HSE06 run on rhombohedral AlGeTe (R-3m) finished: theoretical E_gap = 1.28 eV
r2SCAN run on tetragonal ZrTi2Ge(101) slab (P42/n) finished: WF = 3.71 eV